DFT results

## interstitial hydrogen near the interface between Si4O5N2 and Si(001), 2.5 Å from interface 2 into the Si, q = +1: bonded to 2 Si, q = -1: bonded to 1 Si
r2SCAN results
remark: one site in one model; its depth differs with its charge; the same calculation in HSE06 missed its lab check
ε(+1/-1) − E_VBM, Si: 0.44 eV

## an O vacancy near the interface of HfO2/SiO2 on Si(001), 0.5 Å into the amorphous SiO2 from interface 2, the first interface of SiO2 with HfO2, at a site bonded to 2 Hf + 1 Si
TASK results
remark: one site in one model; the defect moves or rebonds away from this site; the same calculation in HSE06 missed its lab check
ε(+2/0) − E_VBM, Si: 0.94 eV

## interstitial hydrogen near the interface between SiO2 and Si(110), 0.0 Å into the Si from interface 2, bonded to 1 O at charge +1, bonded to 1 Si at charge -1
r2SCAN results
remark: one site in one model; a metastable level in HSE06; a charge may be bound only by the small cell; its depth differs with its charge; the same calculation in HSE06 missed its lab check
ε(+1/0) − E_VBM, Si: 0.70 eV